Calculated properties

compound, symmetry, case, method, remark, WF [eV]
tetragonal C₄NbTaTi₂, P4mm, "(110) surface, 6.6 Å thin film", r2SCAN+SOC, -, 3.74
hexagonal IrLaZn, P6̄m2, "(112̄0) surface, 10.8 Å thin film", HSEsol, -, 3.31
tetragonal BiGa₂P, I4̄2d, "(110) surface, 6.2 Å thin film", WC, -, 4.65
Ag₃BaY₂, -, "(110) film, ca. 8 Å thick, in the ordered crystal's own setting, outermost Ba sites occupied by Sr", DFT-PBEsol, -, 3.04
monoclinic Ge₃Se₄, C2/m, "(010) surface, 3.7 Å thin film", hybrid DFT (HSE06), doubtful: this k-mesh is coarse for a metal, 4.96
tetragonal MgRh₂Ta, I4/mmm, "(100) surface, 6.3 Å thin film", hybrid DFT (HSE06), -, 4.41
Ba2NiGe, R3m, "(11-20) surface, 6.4 Å film", WC, -, 1.56
GeHf₆Sn₂, -, "(10-10) film, ca. 13 Å thick, in the ordered crystal's own setting, outermost Sn sites occupied by In", DFT (r2SCAN), -, 4.08